Simulation summary

With r2SCAN+rVV10, we obtain for kesterite ZnAg2SiSe4 a density of 5.47 g/cm³, an energy above competing phases of 11 meV/atom and a cohesive energy of 3.40 eV/atom.